First-principles data

Task: estimate the HSE06 result for SrPdH3 (space group Pm-3m).
Answer: calculated electronic band gap 0.00 eV

Q: What does HSE06 give for KLiCdO2 (space group P21/c)?
A: The calculated electronic band gap is 2.94 eV.

Q: What does r2SCAN give for ordered Sr0.5Ca0.5Cu (space group P63mc)?
A: The calculated electronic band gap is 0.00 eV.

Q: What does r2SCAN give for rocksalt lanthanum monosulfide (space group Fm-3m)?
A: The calculated electronic band gap is 0.00 eV.
Experiment gives it a band gap of 0 eV (a metal, no gap).

Q: What does HSE06 give for CsLiZnS2 (space group I-4m2)?
A: The calculated electronic band gap is 3.85 eV.

Task: estimate the HSE06 result for cesium selenocyanate (space group P4/nmm).
Answer: calculated electronic band gap 4.67 eV

Q: What does DD-r2SCANH with spin-orbit coupling give for Sr2BiVO6 (space group Cmc21)?
A: The calculated electronic band gap is 5.03 eV.

Q: What does HSE06 give for R-niobium(V) oxide?
A: The calculated electronic band gap is 3.69 eV.
In the lab, Nb2O5 (amorphous) shows a band gap of 3.4 eV.